Calculated properties

crystal	symmetry	functional	result
intermetallic Ti5RhGa2	I4/mmm, no. 139	r²SCAN	states at the Fermi level 0.63 per eV per atom
C7H8Cl3N	P2_1/c, no. 14	r²SCAN+rVV10	volume 11.2 Å³/atom
Sr2CdIrO6 (strontium cadmium iridium oxide)	P2_1/c, no. 14	r²SCAN	mean spins with what they induce (Ir) 3 μB
Ba5Co4MnO14 (barium cobalt manganese oxide)	P2_1, no. 4	r²SCAN+U	net magnetic moment 0.29 μB/atom